Calculated properties

## ε-Ti2N (space group P42/mnm), (110) surface
r²SCAN results
workfunction: 3.59 eV

## scandium manganese boride (ScMn2B2) (space group I4/mmm), (116) slab
r²SCAN results
workfunction: 3.90 eV

## Cu3Au-type Ni3Pt, (211) slab
r²SCAN results
workfunction: 4.69 eV

## intermetallic FeCo (space group Fd-3m), (331) slab
r²SCAN results
workfunction: 4.45 eV

## zirconium titanium nitride (Zr5TiN6) (space group P6_3/mcm), (11-20) slab
r²SCAN results
workfunction: 3.19 eV

## scandium titanium nitride (ScTi2N3) (space group P-3m1), (01-12) slab
r²SCAN results
workfunction: 2.48 eV

## gadolinium nickelate (GdNiO3) (space group Pnma), (121) slab
r²SCAN results
workfunction: 5.87 eV

## Cr23C6-type Fe23B6 (space group Fm-3m), (111) surface
r²SCAN results
workfunction: 4.08 eV

## niobium gallium silicide (Nb3GaSi) (space group Cmmm), (221) slab
r²SCAN results
workfunction: 4.48 eV

## lanthanum nickel silicide (LaNi4Si) (space group Cmmm), (130) slab, spin-unpolarized
r²SCAN results
workfunction: 3.91 eV

## barium strontium copper oxide (BaSrCu2O4) (space group P4/mmm), (001) slab
r²SCAN results
workfunction: 1.23 eV

## intermetallic Mn3Al5 (space group I4/mmm), (112) slab
r²SCAN results
workfunction: 4.19 eV